First-principles data

intermetallic HfNiPt2 (P4/mmm) by r²SCAN (remark: metallic, and in good metals electrons carry most of the heat) → electronic thermal conductivity by Wiedemann Franz at 300 K 78 W/(m K), bulk over shear modulus 2.09, longitudinal sound speed 4.69 km/s, transverse sound speed 2.54 km/s, mean sound speed 2.83 km/s, Debye temperature 342 K, minimum lattice thermal conductivity 0.89 W/(m K)
Zr8C2N3 (C2/m) by r²SCAN (remark: metallic, and in good metals electrons carry most of the heat) → electronic thermal conductivity by Wiedemann Franz at 300 K 11 W/(m K), bulk over shear modulus 1.88, longitudinal sound speed 6.83 km/s, transverse sound speed 3.81 km/s, mean sound speed 4.24 km/s, Debye temperature 508 K, minimum lattice thermal conductivity 1.3 W/(m K)
ZrNi2Ge2 (zirconium nickel germanide) (I4/mmm) by r²SCAN (remark: metallic, and in good metals electrons carry most of the heat) → electronic thermal conductivity by Wiedemann Franz at 300 K 39 W/(m K), bulk over shear modulus 2.60, longitudinal sound speed 5.53 km/s, transverse sound speed 2.79 km/s, mean sound speed 3.13 km/s, Debye temperature 381 K, minimum lattice thermal conductivity 1.0 W/(m K)
intermetallic BaAu5 (P6/mmm) by r²SCAN (remark: metallic, and in good metals electrons carry most of the heat) → electronic thermal conductivity by Wiedemann Franz at 300 K 27 W/(m K), bulk over shear modulus 5.45, longitudinal sound speed 2.87 km/s, transverse sound speed 1.10 km/s, mean sound speed 1.25 km/s, Debye temperature 132 K, minimum lattice thermal conductivity 0.36 W/(m K)
Zr3AlCN (P-3m1) by r²SCAN (remark: metallic, and in good metals electrons carry most of the heat) → electronic thermal conductivity by Wiedemann Franz at 300 K 12 W/(m K), bulk over shear modulus 1.43, longitudinal sound speed 7.30 km/s, transverse sound speed 4.39 km/s, mean sound speed 4.86 km/s, Debye temperature 580 K, minimum lattice thermal conductivity 1.4 W/(m K)
intermetallic Ti2MoAl (Fm-3m) by r²SCAN (remark: metallic, and in good metals electrons carry most of the heat) → electronic thermal conductivity by Wiedemann Franz at 300 K 21 W/(m K), bulk over shear modulus 2.99, longitudinal sound speed 6.32 km/s, transverse sound speed 3.04 km/s, mean sound speed 3.42 km/s, Debye temperature 405 K, minimum lattice thermal conductivity 1.1 W/(m K)
intermetallic V6RhGa (Pm-3) by r²SCAN (remark: metallic, and in good metals electrons carry most of the heat) → electronic thermal conductivity by Wiedemann Franz at 300 K 7.6 W/(m K), bulk over shear modulus 2.20, longitudinal sound speed 6.72 km/s, transverse sound speed 3.58 km/s, mean sound speed 4.00 km/s, Debye temperature 501 K, minimum lattice thermal conductivity 1.4 W/(m K)
PtSbSe (P213) by r²SCAN (remark: metallic, and in good metals electrons carry most of the heat) → electronic thermal conductivity by Wiedemann Franz at 300 K 15 W/(m K), bulk over shear modulus 2.66, longitudinal sound speed 4.00 km/s, transverse sound speed 2.00 km/s, mean sound speed 2.24 km/s, Debye temperature 239 K, minimum lattice thermal conductivity 0.57 W/(m K)